First-principles data

* GeS, neutral Vac_Ge center in a sheet, 32-atom cell, Ge-rich: PBEsol formation energy 2.2 eV
* Ti2NbZn (space group I4/mmm), neutral Vac_Ti center, 36-atom cell, from the pure elements: MACE-MPA-0 (machine-learned potential) formation energy 2.1 eV
* Sr3MgCu3 (space group P21/m), neutral Vac_Cu center (9-fold site), 28-atom cell, from the pure elements: SG4 (remark: doubtful: it includes the strain energy of another functional's geometry) formation energy 0.1 eV
* Ti6InBi (space group Amm2), neutral Ti vacancy (site 4 of 4), 32-atom cell, from the pure elements: r2SCAN formation energy 1.3 eV
* VTe2H (space group R3m), neutral Va_H center, 28-atom cell, from the pure elements: LDA (remark: doubtful: it includes the strain energy of another functional's geometry) formation energy 0.4 eV
* Sn3Si5C2Ge6 (space group P1), neutral H interstitial, 32-atom cell, from the pure elements: LAK (remark: doubtful: it includes the strain energy of another functional's geometry) formation energy -0.8 eV
* Ti3Pt2PdZnIn2 (space group Amm2), neutral Pt vacancy, 27-atom cell, from the pure elements: PBEsol formation energy 3.4 eV
* Ga4NP3 (space group P3m1), neutral P_Ga center (site 2 of 4), 32-atom cell, from the pure elements: r2SCAN+D3(BJ) (remark: doubtful: it includes the strain energy of another functional's geometry) formation energy 1.8 eV
* Hf2InTe4 (space group P2/m), neutral In_Hf center (site 2 of 2), 28-atom cell, from the pure elements: optB88-vdW (remark: doubtful: it includes the strain energy of another functional's geometry) formation energy 1.4 eV
* AuInSn (space group F-43m), neutral He_i center, 24-atom cell, from the pure elements: PBEsol formation energy 0.5 eV
* Zr4PN2 (space group Cmcm), neutral B interstitial, 28-atom cell, from the pure elements: PBEsol formation energy 1.2 eV
* Hf6IrSb2 (space group P31m), neutral Vac_Hf center (14-fold site), 27-atom cell, from the pure elements: r2SCAN+D3(BJ) formation energy 3.0 eV
* CaY3Ag4 (space group P4/mmm), neutral Ag_Y center (site 2 of 3), 32-atom cell, from the pure elements: LDA (remark: doubtful: it includes the strain energy of another functional's geometry) formation energy 1.4 eV
* Au3Ag12In (space group P4/mmm), neutral Kr interstitial, 32-atom cell, from the pure elements: BEEF-vdW (remark: doubtful: it includes the strain energy of another functional's geometry) formation energy 9.0 eV
* Co2Te2ClBr (space group Pmm2), neutral Vac_Te center (site 2 of 2), 24-atom cell, from the pure elements: rVV10 formation energy 1.8 eV
* ZrSnPt2S8 (space group P-3m1), neutral Vac_S center (site 4 of 4), 36-atom cell, from the pure elements: HSE06+D3(BJ) (remark: doubtful: it includes the strain energy of another functional's geometry) formation energy 2.7 eV